Simulation summary

We ran DFT-PBEsol on NbRh3 intermetallic (space group Pm-3m) and found that its C44 is 202.7 GPa.
We ran DFT (LDA) on Pb2Sn2S3Se (space group R3m) and found that its C44 is 55.20 GPa, its ν_VRH is 0.256, its polycrystalline longitudinal sound velocity is 3.952 km s⁻¹, its S-wave velocity of the polycrystalline material is 2.262 km s⁻¹ and its Debye temperature from elastic constants is 258.0 K.